When the dissociation of adsorbed CH$_3$CH$_2$OH into adsorbed CH$_3$CHOH and H on PF$_3$-precovered Ru(0001) (2.9 PF$_3$ per nm²) (1.02 nm² cell) is calculated with harmonic transition-state theory on optB88-vdW//rev-vdW-DF2 (remark: the same calculation in rev-vdW-DF2 missed its lab check on clean surfaces' barriers; any barrier to entering the layer is left out), the log10 of the reactive uptake coefficient at 300 °C, excluding site blocking by the layer is -0.9.
When an H atom (neighbours Zn at 1.62 Å (which has 4 O), In at 1.82 Å (4 O); nearest O at 2.58 and 2.59 Å) at an O vacancy holding two H (charge 0; as two H on metals; the missing O was bonded to 1 In and 3 Zn; nearest metals Zn at 1.8 Å, In at 1.8 Å, Zn at 2.2 Å, Zn at 2.7 Å and In at 3.2 Å) in amorphous In-Zn-O with In:Zn = 1:2 is calculated with HSE06 on r2SCAN geometries (remark: such values missed their lab check, which had only other elements; a learned potential made the glass), the NQCC C_Q for ²H is 0.099 MHz and the electric field gradient asymmetry parameter is 0.09.
When gaseous AcOH (name: acetic acid) is calculated with binary-encounter-Bethe (BEB) theory on G0W0 levels//ωB97X-D3(BJ) (remark: not checked against measurements), the total ionisation cross section σ$_{ion}$ for 12 eV electrons is 0.0621 Å², the total ionisation cross section σ$_{ion}$ for 15 eV electrons is 0.464 Å², the total ionisation cross section σ$_{ion}$ for 20 eV electrons is 1.95 Å², the total ionisation cross section σ$_{ion}$ for 30 eV electrons is 4.55 Å², the total ionisation cross section σ$_{ion}$ for 50 eV electrons is 7.08 Å² and the total ionisation cross section σ$_{ion}$ for 70 eV electrons is 7.88 Å².
When the wet-etch reaction in which aqueous HF$_2$⁻ breaks the Si-Si bond of silicon modeled as a SiH(SiH$_3$)$_2$-SiH$_3$ cluster (1 further explicit water, etchant at 1 mol/L, associative path) is calculated with r2SCAN-D4/SMD//B3LYP-D4 (remark: this method missed its lab check; no saddle was found, so a constrained structure stands in for it; with so few waters the separated reactants lie too high, so the etchant seems too reactive), the Gibbs free energy ΔG at 25 °C of the second transition state, in which the Si–Si bond breaks, referenced to infinitely separated reactants is 121.8 kJ mol⁻¹.
When the gas-phase protolysis Ru(Me-amd)2(CO)2 + HI → Ru(Me-amd)I(CO)2 + HMe-amd (HMe-amd: N,N'-dimethylacetamidine, Me-amd: N,N'-dimethylacetamidinate) is calculated with ωB97X-D3(BJ), the internuclear separation of the reacting Ru–N bond in the first reactant is 2.09 Å, the Mayer bond order (MBO) of the reactive Ru–N bond in the first reactant is 1.02, the Hirshfeld charge of Ru in the first reactant is 0.42 e, the r(H-I) for the reacting bond of reactant 2 is 1.61 Å and the Mayer bond order of the second reactant's reacting hydrogen–iodine bond is 0.99.
When V_Si plus added H close to the interface between Si$_3$N$_4$ and Si(001) (3.8 Å into the Si from interface 1) is calculated with HISS (remark: one site in one model; the defect moves or rebonds away from this site; includes a wider rearrangement of the stack; the carrier is trapped on other atoms nearby; the passivant doesn't stay bonded at the defect; not checked against measurements), the ΔE$_{pass}$ (molecular H$_2$ reference, E$_F$ at Si midgap, negative if exothermic) is -0.25 eV.
When the reaction O-H* + AlMe3 → O-AlMe2* + CH4 (first ligand exchange) on (0001) face of β-Si$_3$N$_4$ bearing 6.0 OH and 6.0 NH per 100 Å² (1.50 nm² cell) is calculated with rev-vdW-DF2//r2SCAN+rVV10 (remark: r2SCAN+rVV10 missed its lab check on barriers), the forward barrier from the adsorbed state is 0.58 eV, the energy of the transition state with respect to the infinitely separated reactants is -0.44 eV and the reverse activation energy relative to the adsorbed products is 1.71 eV.
We ran DFT-HSE06 on Na on Al's site in alpha-Al2O3 [R-3c] (charge 0, spin 1, about C1 symmetry, nucleus: Na with 6 O at 2.04 to 2.24 Å, part of the defect, 2.1 Å from the atom with the most spin) and found that its ²³Na quadrupolar coupling constant C$_Q$ is -5.73 MHz, its asymmetry parameter η is 0.29, its ∫(ρ↑ − ρ↓) dV over the atom's Voronoi cell is 0.026 electrons, its site-projected net spin of s character (PAW sphere) is 0.002 electrons and its integrated p spin density inside the atomic PAW sphere is 0.010 electrons.
When diamond(111), with one H on each top C atom, after adsorbing 2.3 HF per nm² (0.88 nm² cell) is calculated with rev-vdW-DF2//r2SCAN+rVV10 (remark: a rebuilt layer, which a real surface needn't reach; r2SCAN+rVV10 missed its lab check on level shifts), the change in vacuum level on surface modification, aligned to the potential in the slab interior is 0.87 eV.
When an O atom (neighbours Ga at 1.86 Å (which has 4 O), In at 2.02 Å (4 O), In at 2.34 Å (5 O); 1.7 Å from the defect) at an O vacancy (charge +2; the missing O was bonded to 2 In and 1 Ga; nearest metals In at 1.6 Å, Ga at 2.6 Å, In at 2.6 Å, Ga at 3.1 Å and Ga at 3.6 Å) in amorphous In-Ga oxide (In:Ga = 1:2) (1 eV broadening, energy scale calibrated to ZnO's measured peak) is calculated with LAK with a full core hole on r2SCAN geometries (remark: not checked against measurements; a learned potential made the glass; includes a lasting rearrangement of the glass), the cross section at the 1st of 2 maxima in the O K-edge NEXAFS spectrum is 1.00 Mb and the O K-edge XAS peak cross-section (peak 2 of 2) is 0.65 Mb.
When an O vacancy with added Se near the interface of amorphous Al2O3 on amorphous InGaZnO4 (0.2 Å into the amorphous InGaZnO4 from interface 1) is calculated with DFT-HSE06 (remark: one site in one model; its depth differs with its charge), the net magnetic moment (spin only) in charge state +2 is 0.00 μB, the nearest-neighbour distance of the Se atom (Se–O), q = +2 is 1.828 Å and the intrinsic atomic orbital (IAO) partial charge of Se in charge state +2 is 0.08 e.
When an O atom (bonded to 2 In, 1 Ga and 1 Zn at 1.88 to 2.23 Å) in amorphous mixed oxide of indium, gallium and zinc in the atomic proportions 2:3:1 (defect-free, quenched sample 5) is calculated with LAK on r2SCAN geometries (remark: such values missed their lab check; a learned potential made the glass), the C_Q(¹⁷O) is 4.32 MHz.
We ran DFT (LDA) on vacancy-compensated Nd-doped Pca2₁ ZrO$_2$, Nd on 6.25% of cation sites and vacancies on 1.56% of O sites ((111) film at +2% biaxial strain, one quasi-random Zr30Nd2O63 cell, lowest unconstrained path found for polarization reversal in 32 formula units) (remark: not checked against measurements; the saddle is unconfirmed; its saddle is one of uniform reversal) and found that its ferroelectric switching barrier is 22.1 meV per formula unit.
We ran G0W0@ωB97X-D3(BJ)//ωB97X-D3(BJ) on gaseous Ni(CO)3(NMe3) (name: tricarbonyl(trimethylamine)nickel) (remark: not checked against measurements) and found that its ionization energy of occupied level 13, counted from the highest, degenerate levels grouped is 18.7 eV, its ionization energy of occupied level 14, counted from the highest, degenerate levels grouped is 20.5 eV, its ionization energy of occupied level 15, counted from the highest, degenerate levels grouped is 23.6 eV, its ionization energy of occupied level 16, counted from the highest, degenerate levels grouped is 29.4 eV and its ionization energy of occupied level 17, counted from the highest, degenerate levels grouped is 34.3 eV.
We ran PBE0-D3(BJ)/SMD//B3LYP-D4 on the aqueous reaction Si(CH3)3(NHSiF3) + H2O → Si(CH3)3(NH2) + SiF3(OH) (undissociated molecules at 1 mol/L in pure water, no explicit solvent) (remark: checked against only a few measurements) and found that its ΔG at 25 °C is -16.1 kJ mol⁻¹.
When an F atom (in F5Mo; bonded to Mo, and to Y of the surface) of reacted MoF6 (split into F5Mo (on O and Y) and F (on Y)) on uncovered (111) face of Y$_2$O$_3$ in its bixbyite form (coverage 0.52 per nm²) is calculated with r2SCAN ΔSCF on r2SCAN+rVV10 geometries (remark: not checked against measurements; other products may be lower; less sure, as electrons probably drifted into a level that the hole pulls down), the F 1s XPS chemical shift referenced to the F atom bonded to Mo in the free MoF$_6$ molecule is -2.80 eV and the final-state term of ΔBE(F 1s) vs. gas-phase MoF$_6$ (reference F bonded to Mo) is -1.10 eV.
We ran LAK on r2SCAN geometries on an O atom (bonded to 3 Ga; 2.07 Å from the defect) at an O vacancy (charge 0; the missing O was bonded to 3 Ga; nearest metals Ga at 1.5 Å, Ga at 1.6 Å, Ga at 2.3 Å, Ga at 3.4 Å and Ga at 3.4 Å) in amorphous Ga-Zn-O with Ga:Zn = 5:1 (remark: such values missed their lab check; a learned potential made the glass) and found that its C_Q(¹⁷O) is 5.39 MHz.
We ran r2SCAN+rVV10 on Au on the Mg site in ZnMgSe$_2$ [P$\bar{4}$m2, no. 115] (an ordered alloy) and found that its number of unpaired electrons (q = 0) is 1 and its number of unpaired electrons (q = -1) is 0.0.
We ran rev-vdW-DF2 on the reaction Nb(CH3)3Cl2* + Si* → Nb(CH3)3Cl* + SiCl* on Si-terminated NbSi2(10-12) precovered with 13.7 Si per nm² (1.53 nm² cell) (remark: this method missed its lab check on clean surfaces' barriers; the layer has a lower arrangement that the search missed; the surface itself rearranges) and found that its difference in gas-referenced transition-state energy between the covered and clean surfaces (covered − clean) is 1.35 eV.
When polar orthorhombic (Pca21) Hf0.5Zr0.5O2 with Al on 6.25% of the cation sites and Cl on 3.12% of the anion sites (stress-free, one quasi-random Hf15Zr15Al2O62Cl2 cell, uniform polarization reversal with the polar and spacer layers swapping roles) is calculated with r2SCAN+rVV10 (remark: this method missed its lab check; real films switch at far lower fields), the homogeneous-switching coercive field from the path's steepest slope, forward is 9.7 MV/cm and the ideal coercive field from the steepest point of the switching energy profile, backward is 2.0 MV/cm.
We ran DFT-r2SCAN on an α-In$_2$Se$_3$-structured Ga$_2$O$_3$ single layer (in a form that is polar, but stacked as AbBaC, on the polar form's lattice) (remark: not checked against measurements) and found that its energy measured from that of the polar configuration is 2.24 meV per 5-atom cell.
When gaseous TiCp2Cl (name: chlorobis(cyclopentadienyl)titanium) is calculated with G0W0@ωB97X-D3(BJ)//ωB97X-D3(BJ) (remark: not checked against measurements), the ionization energy of occupied level 1, counted from the highest, degenerate levels grouped is 7.1 eV, the ionization energy of occupied level 2, counted from the highest, degenerate levels grouped is 8.4 eV, the ionization energy of occupied level 3, counted from the highest, degenerate levels grouped is 9.3 eV, the ionization energy of occupied level 4, counted from the highest, degenerate levels grouped is 9.3 eV, the ionization energy of occupied level 5, counted from the highest, degenerate levels grouped is 9.6 eV and the ionization energy of occupied level 6, counted from the highest, degenerate levels grouped is 10.4 eV.
We ran DFT-HSE06 on As on Si's site next to Hf on Si's site in α-quartz SiO2 [P3221] (charge 0, spin 1/2, about C1 symmetry, nucleus: O with 1 As at 1.72 Å and 1 Hf at 1.97 Å, 1.72 Å from the atom with the most spin) (remark: this charge is never the stable one) and found that its oxygen-17 hyperfine interaction tensor eigenvalue closest to zero is -0.78 MHz, its intermediate-magnitude principal value of the ¹⁷O hyperfine tensor is -1.06 MHz, its ¹⁷O A-tensor eigenvalue of largest magnitude is -17.0 MHz and its core-polarization contribution to the ¹⁷O isotropic hyperfine coupling constant is 3.46 MHz.
When the reaction Sc(OCH3)* + CH3OH(g) → Sc(OCH3)2* + H* (on O) at a top Sc atom (originally bonded to 5 O) on (111)-oriented bixbyite Sc$_2$O$_3$ with a clean surface (1.67 nm² cell) is calculated with r2SCAN+rVV10 (remark: not checked against measurements; a state may be metastable), the ligand uptake energy (negative = exothermic) is -1.42 eV.